DFT results

## rubidium aluminate in I4̄2d
PBEsol results
stiffness matrix element C33: 86.51 GPa
stiffness matrix element C44: 25.73 GPa
Poisson's ratio (Hill): 0.317
polycrystalline longitudinal sound velocity: 5.382 km s⁻¹
shear sound speed (polycrystalline): 2.784 km s⁻¹
Debye temperature derived from elastic moduli: 373.4 K

## LaScCu2O4 in P-3m1
PBEsol results
stiffness matrix element C33: 273.1 GPa
stiffness matrix element C44: 11.36 GPa
Poisson's ratio (Hill): 0.399
polycrystalline longitudinal sound velocity: 5.506 km s⁻¹
shear sound speed (polycrystalline): 2.261 km s⁻¹
Debye temperature derived from elastic moduli: 307.1 K

## SnGeTe₃ in P3̄1m
rVV10 results
stiffness matrix element C33: 39.02 GPa
stiffness matrix element C44: 5.77 GPa
Poisson's ratio (Hill): 0.362

## Zr₄LiZn₃ in P4/mmm
PBEsol results
stiffness matrix element C33: 107.4 GPa
stiffness matrix element C44: 56.12 GPa
Poisson's ratio (Hill): 0.342
polycrystalline longitudinal sound velocity: 4.590 km s⁻¹
shear sound speed (polycrystalline): 2.252 km s⁻¹
Debye temperature derived from elastic moduli: 287.8 K

## SrRh₂P₂ in I4/mmm
PBEsol results
stiffness matrix element C33: 98.27 GPa
stiffness matrix element C44: 26.77 GPa
Poisson's ratio (Hill): 0.303
polycrystalline longitudinal sound velocity: 4.821 km s⁻¹
shear sound speed (polycrystalline): 2.563 km s⁻¹
Debye temperature derived from elastic moduli: 326.3 K

## Ta2V4C3N3 in P3m1
PBEsol results
stiffness matrix element C33: 639.5 GPa
stiffness matrix element C44: 98.49 GPa
Poisson's ratio (Hill): 0.300
polycrystalline longitudinal sound velocity: 7.440 km s⁻¹
shear sound speed (polycrystalline): 3.974 km s⁻¹
Debye temperature derived from elastic moduli: 628.2 K

## TiTaRu₄Al₂ in P4/mmm
PBEsol results
stiffness matrix element C33: 394.8 GPa
stiffness matrix element C44: 113.9 GPa
Poisson's ratio (Hill): 0.297
polycrystalline longitudinal sound velocity: 6.228 km s⁻¹
shear sound speed (polycrystalline): 3.346 km s⁻¹
Debye temperature derived from elastic moduli: 461.3 K

## Sc₂PAs in R3̄m
PBEsol results
stiffness matrix element C33: 157.2 GPa
stiffness matrix element C44: 78.69 GPa
Poisson's ratio (Hill): 0.245
polycrystalline longitudinal sound velocity: 6.463 km s⁻¹
shear sound speed (polycrystalline): 3.758 km s⁻¹
Debye temperature derived from elastic moduli: 465.4 K

## Zr3BN in R-3
PBEsol results
stiffness matrix element C33: 279.2 GPa
stiffness matrix element C44: 76.63 GPa
Poisson's ratio (Hill): 0.333
polycrystalline longitudinal sound velocity: 6.312 km s⁻¹
shear sound speed (polycrystalline): 3.157 km s⁻¹
Debye temperature derived from elastic moduli: 424.5 K

## Ru2Ge in P-62m
PBEsol results
stiffness matrix element C33: 358.8 GPa
stiffness matrix element C44: 120.0 GPa
Poisson's ratio (Hill): 0.345
polycrystalline longitudinal sound velocity: 5.798 km s⁻¹
shear sound speed (polycrystalline): 2.818 km s⁻¹
Debye temperature derived from elastic moduli: 390.4 K

## CaCd₇O₈ in P3m1
PBEsol results
stiffness matrix element C33: 88.93 GPa
stiffness matrix element C44: 19.71 GPa
Poisson's ratio (Hill): 0.422
polycrystalline longitudinal sound velocity: 4.363 km s⁻¹
shear sound speed (polycrystalline): 1.602 km s⁻¹
Debye temperature derived from elastic moduli: 214.2 K

## BeGeAs₂ in I4̄2d
PBEsol results
stiffness matrix element C33: 129.7 GPa
stiffness matrix element C44: 64.90 GPa
Poisson's ratio (Hill): 0.214
polycrystalline longitudinal sound velocity: 5.470 km s⁻¹
shear sound speed (polycrystalline): 3.299 km s⁻¹
Debye temperature derived from elastic moduli: 402.5 K

## NaInGeO₄ in I4̄
PBEsol results
stiffness matrix element C33: 48.42 GPa
stiffness matrix element C44: 26.12 GPa
Poisson's ratio (Hill): 0.331
polycrystalline longitudinal sound velocity: 3.964 km s⁻¹
shear sound speed (polycrystalline): 1.995 km s⁻¹
Debye temperature derived from elastic moduli: 263.4 K

## BaSnN2 in I-42d
PBEsol results
stiffness matrix element C33: 79.48 GPa
stiffness matrix element C44: 42.02 GPa
Poisson's ratio (Hill): 0.335
polycrystalline longitudinal sound velocity: 4.463 km s⁻¹
shear sound speed (polycrystalline): 2.226 km s⁻¹
Debye temperature derived from elastic moduli: 283.1 K

## RbBC in P6₃/mmc
PBEsol results
stiffness matrix element C33: 244.8 GPa
stiffness matrix element C44: 48.28 GPa
Poisson's ratio (Hill): 0.188
polycrystalline longitudinal sound velocity: 7.250 km s⁻¹
shear sound speed (polycrystalline): 4.494 km s⁻¹
Debye temperature derived from elastic moduli: 635.0 K

## WAg₅ in R32
SOGGA results
stiffness matrix element C33: 248.1 GPa
stiffness matrix element C44: 30.42 GPa
Poisson's ratio (Hill): 0.367
polycrystalline longitudinal sound velocity: 4.220 km s⁻¹
shear sound speed (polycrystalline): 1.935 km s⁻¹
Debye temperature derived from elastic moduli: 256.9 K

## ZrCuIn in P6₃mc
HSE06 results
stiffness matrix element C33: 161.2 GPa
stiffness matrix element C44: 80.90 GPa
Poisson's ratio (Hill): 0.242
polycrystalline longitudinal sound velocity: 4.997 km s⁻¹
shear sound speed (polycrystalline): 2.916 km s⁻¹
Debye temperature derived from elastic moduli: 360.4 K

## Sr2CoAuC in P4/mmm
HSE06 results
stiffness matrix element C33: 267.7 GPa
stiffness matrix element C44: 14.81 GPa
Poisson's ratio (Hill): 0.287
polycrystalline longitudinal sound velocity: 4.024 km s⁻¹
shear sound speed (polycrystalline): 2.200 km s⁻¹
Debye temperature derived from elastic moduli: 261.9 K

## Ni₅AlAs in P4/mmm
PBEsol results
stiffness matrix element C33: 275.9 GPa
stiffness matrix element C44: 114.8 GPa
Poisson's ratio (Hill): 0.300
polycrystalline longitudinal sound velocity: 6.250 km s⁻¹
shear sound speed (polycrystalline): 3.341 km s⁻¹
Debye temperature derived from elastic moduli: 488.8 K

## potassium bismuth tungstate in I4̄
PBEsol results
stiffness matrix element C33: 102.2 GPa
stiffness matrix element C44: 25.51 GPa
Poisson's ratio (Hill): 0.347
polycrystalline longitudinal sound velocity: 3.870 km s⁻¹
shear sound speed (polycrystalline): 1.873 km s⁻¹
Debye temperature derived from elastic moduli: 259.6 K

## ScFClI in R3m
rVV10 results
stiffness matrix element C33: 36.94 GPa
stiffness matrix element C44: 7.78 GPa
Poisson's ratio (Hill): 0.331

## TaZr2Mo5 in I4/mmm
PBEsol results
stiffness matrix element C33: 296.0 GPa
stiffness matrix element C44: 57.41 GPa
Poisson's ratio (Hill): 0.342
polycrystalline longitudinal sound velocity: 5.336 km s⁻¹
shear sound speed (polycrystalline): 2.614 km s⁻¹
Debye temperature derived from elastic moduli: 341.1 K

## YPd₂Al₃ in P6/mmm
HISS results
stiffness matrix element C33: 268.9 GPa
stiffness matrix element C44: 77.94 GPa
Poisson's ratio (Hill): 0.246
polycrystalline longitudinal sound velocity: 6.062 km s⁻¹
shear sound speed (polycrystalline): 3.520 km s⁻¹
Debye temperature derived from elastic moduli: 448.6 K

## Sn₄Si₃C in P3m1
PBEsol results
stiffness matrix element C33: 156.8 GPa
stiffness matrix element C44: 31.31 GPa
Poisson's ratio (Hill): 0.276
empirical-model Hv: 5.443 GPa
polycrystalline longitudinal sound velocity: 4.864 km s⁻¹
shear sound speed (polycrystalline): 2.706 km s⁻¹

## SrPbCu₂O₂S₂ in P3m1
rVV10 results
stiffness matrix element C33: 82.20 GPa
stiffness matrix element C44: 22.84 GPa
Poisson's ratio (Hill): 0.353

## Sn₂GeSTe₂ in P3m1
PBEsol results
stiffness matrix element C33: 53.51 GPa
stiffness matrix element C44: 34.18 GPa
Poisson's ratio (Hill): 0.249
polycrystalline longitudinal sound velocity: 3.570 km s⁻¹
shear sound speed (polycrystalline): 2.064 km s⁻¹
Debye temperature derived from elastic moduli: 227.6 K

## BaAl₂C₂ in P3̄m1
PBEsol results
stiffness matrix element C33: 258.4 GPa
stiffness matrix element C44: 76.89 GPa
Poisson's ratio (Hill): 0.201
polycrystalline longitudinal sound velocity: 6.845 km s⁻¹
shear sound speed (polycrystalline): 4.187 km s⁻¹
Debye temperature derived from elastic moduli: 557.4 K

## Pt₅Se₆Te₄ in P3m1
rVV10 results
stiffness matrix element C33: 53.12 GPa
stiffness matrix element C44: 28.95 GPa
Poisson's ratio (Hill): 0.274

## SnSi₃CGe₃ in P3m1
HSE06 results
stiffness matrix element C33: 229.7 GPa
stiffness matrix element C44: 52.09 GPa
Poisson's ratio (Hill): 0.211
empirical-model Hv: 10.03 GPa
polycrystalline longitudinal sound velocity: 6.336 km s⁻¹
shear sound speed (polycrystalline): 3.834 km s⁻¹

## Mg3BN3 in P4/mmm, at 5 GPa
PBEsol results
stiffness matrix element C33: 295.3 GPa
stiffness matrix element C44: 12.54 GPa
Poisson's ratio (Hill): 0.347

## Th₃As₄ in R3̄m
PBEsol results
stiffness matrix element C33: 74.95 GPa
stiffness matrix element C44: 44.81 GPa
Poisson's ratio (Hill): 0.396
polycrystalline longitudinal sound velocity: 3.388 km s⁻¹
shear sound speed (polycrystalline): 1.407 km s⁻¹
Debye temperature derived from elastic moduli: 159.6 K

## TiHf₂B₆ in P6/mmm
PBEsol results
stiffness matrix element C33: 461.5 GPa
stiffness matrix element C44: 272.0 GPa
Poisson's ratio (Hill): 0.129
polycrystalline longitudinal sound velocity: 8.050 km s⁻¹
shear sound speed (polycrystalline): 5.253 km s⁻¹
Debye temperature derived from elastic moduli: 814.5 K